First-principles data

DD-PBE0 on HSE06 geometries run on hexagonal BN, carbon-carbon pair (C_N–C_N), at the measured lattice, charge +1, spin 1/2, about C2v symmetry, nucleus: B with 2 N at 1.42 to 1.43 Å and 1 C at 1.52 Å, 1.52 Å from the atom with the most spin, mean of 2 alike finished: isotropic hyperfine parameter a for ¹¹B = -8.03 MHz, A_dip(¹¹B) (A∥ = A_iso + 2A_dip) = -0.97 MHz, ¹¹B quadrupolar coupling constant C_Q = 4.09 MHz, spin density integrated over the atom's Voronoi cell = 0.015 electrons